Computed values

According to DFT-r2SCAN, Tm3Au3Sb4 [I-43d] has a static dielectric constant of 32.

At the DFT-r2SCAN level, K2ZnSi2O6 [C2221] shows a static dielectric constant of 7.

At the DFT-r2SCAN level, monopotassium phosphate [Fdd2] shows a static dielectric constant of 6. Experimentally, it has a static permittivity of 4.9 (low-temperature value from linear fit of data 15 mK to 7 K, extrapolated to 0 K).

At the r2SCAN and r2SCAN+rVV10 level, Rb2Ba6Sb5HO [I4/mcm] shows a static dielectric constant of 14.

According to DFT-r2SCAN, IrBiP [P21/c] has a static dielectric constant of 38.

At the DFT-r2SCAN level, DyP5 [P21/m] shows a static dielectric constant of 14.

According to DFT-r2SCAN, α-diterbium trisulfide has a static dielectric constant of 19.

According to r2SCAN and r2SCAN+rVV10, Tl3TaSe4 [I-43m] has a static dielectric constant of 18.